Calculated properties

tetragonal Al₅Pd (I4/mcm, no. 140), Ga substituting for Al (9-fold site), 1/40 substitution; PET-MAD-S 1.6 (machine-learned potential); substitution energy E_sub: 0.1 eV
orthorhombic calcium silicon nitride (Pna2₁, no. 33), S substituting for N (site 2 of 2), 1/16 substitution; HSE06 (remark: doubtful: it includes the strain energy of another functional's geometry); substitution energy E_sub: 2.9 eV